r2SCAN meta-GGA gives monoclinic V-Mo compound VMo2 (P2_1/m) a computed band gap of 0.0 eV.
HSE06 hybrid DFT predicts that monoclinic Sc2InGa4AlAs8 (Pm) has a volume of 25 Å³/atom.
MGGAC predicts that a (1 0 0)-oriented surface of tetragonal Zr3TiN4 (zirconium titanium nitride) (I4/mmm) (11.2 Å thick film) has a density of states within about 0.2 eV of the Fermi level of 0.382 states/eV per atom.
r2SCAN meta-GGA predicts that Hf3Zr3GeSi2 (P-62m) has a computed band gap of 0.0 eV.
DFT (PBEsol) predicts that a Fe dopant on a Pd site in hexagonal SrPd3CuB (strontium palladium copper boride) (P6/mmm) (on 1 of 18 sublattice sites) has a density of states within about 0.4 eV of the Fermi level of 0.332 states/eV per atom, a spin polarisation near the Fermi level of -17.28 %, a net spin moment of the cell of 1.341 μB and a largest spin moment on one atom of 1.675 μB.
r2SCAN meta-GGA gives the (110) surface of Zr4Al (I4/m) (5.0 Å film) a work function of 3.3 eV.
When Ni2Si (Pnma) is measured, the work function is 4.9 eV. DFT-LDA predicts that the (111) surface of Ni2Si (Fm-3m) (15.2 Å film) has a work function of 4.5 eV.
r2SCAN meta-GGA gives a (1 1 0)-oriented surface of tetragonal Al2CO (I-42d) (7.8 Å thick film) a computed smallest direct gap of 1.579 eV.
DFT-LDA gives tetragonal Cd4MnS4Se (I-4) a largest spin moment on one atom of 4.032 μB.
HSE06 hybrid DFT predicts that a (11-20)-oriented surface of trigonal Cs2Y2S3Te (P3m1) (10.3 Å thick film) has a mean distance to the nearest neighbour of 2.879 Å, a distance between the film's outermost nuclei of 10.11 Å and a shortest distance between two atoms of 2.586 Å.
HSE06 hybrid DFT gives a Rh dopant on an In site in delafossite CuInO2 (R-3m) (on 1 of 7 sublattice sites) a substitution energy of 1.6 eV.
HSE06 hybrid DFT predicts that a (1 1 0)-oriented surface of tetragonal Ta-Nb-W-Mo compound TaNbWMo (P4mm) (4.5 Å thick film) has a work function of 4.6 eV.